DFT results

When ordered Ga0.8Al0.2As (space group #44) is calculated with SevenNet-0 (machine-learned potential), the bulk modulus is 60 GPa. When TiLi2Al (space group #225) is calculated with r2SCAN, the bulk modulus is 62 GPa. When Mn2CoNi (space group #47) is calculated with MEAM (force field), the bulk modulus is 173 GPa. When Zr2Ta3C5 (space group #12) is calculated with MACE-MPA-0 (machine-learned potential), the bulk modulus is 335 GPa.